Q: What does RPBE on rescaled r2SCAN geometries give for interstitial I (I_{i}) in tantalum nitride (TaN) (space group P-6m2, hexagonal) (I kicks out one N and occupies its site, I2 partial pressure of 1 bar, neglecting compound formation) (remark: not checked against measurements; the small cell strains the interstitial, raising its energy)?
A: The base-10 logarithm of the solid solubility of iodine at 100 °C in atoms per matrix atom is -213.8, the base-10 logarithm of the solid solubility of iodine at 400 °C in atoms per matrix atom is -120.9 and the base-10 logarithm of the solid solubility of iodine at 800 °C in atoms per matrix atom is -77.7.

Task: estimate the r2SCAN+rVV10 on rescaled r2SCAN geometries result for interstitial I (I_{i}) in rhodium silicide (RhSi) (space group Pnma, orthorhombic) (I kicks out one Si and occupies its site, I2 partial pressure of 1 bar, neglecting compound formation) (remark: not checked against measurements; the lowest interstitial has a host atom off its site, which may take a high barrier to reach; the small cell strains the interstitial, raising its energy).
Answer: base-10 logarithm of the solid solubility of iodine at 100 °C in atoms per matrix atom -83.9, base-10 logarithm of the solid solubility of iodine at 400 °C in atoms per matrix atom -48.7 and base-10 logarithm of the solid solubility of iodine at 800 °C in atoms per matrix atom -32.3